First-principles data

tetragonal H4Pb2CuO4I2 (space group P4mm) was studied in GW (G₀W₀@r²SCAN), where its strong optical absorption onset E_onset at 10 μm⁻¹ equals 6.001 eV, its reflectance at 589 nm equals 10.44 %, its 589 nm refractive index equals 1.955, its optical constant k at λ = 589 nm equals 0.000, its 193 nm refractive index equals 2.598 and its optical constant k at λ = 193 nm equals 0.310.

Within RPA@PBEsol, tetragonal Ta2Cu3 (space group I4/mmm) (remark: doubtful: it includes the strain energy of another functional's geometry) is found to have a ΔE_f of 0.11 eV/atom.

triclinic C28H30O2S2 (space group P-1) (pressurized to 4 GPa) was studied in DD-r²SCANH, where its calculated min. direct gap equals 2.122 eV.

trigonal TiW3Co8 (space group P3m1) was studied in PBEsol, where its volumetric mass density equals 12.77 g/cm^3, its mean nearest-neighbour (NN) spacing equals 2.423 Å, its cell length a equals 4.618 Å, its c equals 7.538 Å and its W-site bond length averaged over the 16 nearest neighbours equals 2.736 Å.

Within HSE06, rhombohedral SrPtBr6 (space group R-3) is found to have a ΔE_f of -1.09 eV/atom.

Experimentally, Cr3Ir (Pm-3n) has a = 4.668 Å (A15). A15 Cr3Ir was studied in r2SCAN, where its cell length a equals 4.605 Å, its volumetric mass density equals 11.84 g/cm^3 and its mean nearest-neighbour (NN) spacing equals 2.371 Å.

orthorhombic Na3BrI2 (space group Imm2) was studied in LDA (remark: doubtful: it includes the strain energy of another functional's geometry), where its ΔE_f equals -1.51 eV/atom.

orthorhombic SrMg2Hg6 (space group Immm) (under biaxial strain of +1.2% in the (001) plane) was studied in r2SCAN, where its cell length a equals 3.919 Å, its unit-cell edge length b equals 8.416 Å, its c equals 13.80 Å, its volumetric mass density equals 9.774 g/cm^3, its mean nearest-neighbour (NN) spacing equals 2.932 Å and its shortest Hg–neighbor distance in the first coordination shell equals 2.850 Å.

rhombohedral NiAu (space group R-3m) was studied in TPSS, where its electronic DOS in a window of about ±0.2 eV centered on the Fermi energy equals 1.231 states/eV per atom, its average electron speed at the Fermi level equals 3.035 10⁵ m/s, its spin polarization near the Fermi level equals -68.69 % and its maximum local spin moment equals 0.483 Bohr magnetons.

orthorhombic Hf2Ti2Cd2AlGa (space group Pmm2) was studied in SevenNet-0 (machine-learned potential), where its volume per atom equals 18.5 Å³ per atom.

cubic Fe13Ge3 (space group Pm-3m) was studied in PBEsol, where its electronic DOS in a window of about ±0.4 eV centered on the Fermi energy equals 0.976 states/eV per atom, its spin polarization near the Fermi level equals -1.20 % and its maximum local spin moment equals 2.478 Bohr magnetons.

hexagonal ordered ScP0.5As0.5 (space group P63/mmc) was studied in HISS+SOC, where its electronic DOS in a window of about ±0.2 eV centered on the Fermi energy equals 0.071 states/eV per atom.